DFT (r2SCAN) gives hexagonal SrTiTe3 (P6_3/mmc) a density of 5.471 g/cm³, a mean distance to the nearest neighbour of 2.973 Å, a lattice constant a of 7.604 Å, a lattice constant c of 6.283 Å and a mean distance from Sr to its 12 nearest neighbours of 3.793 Å.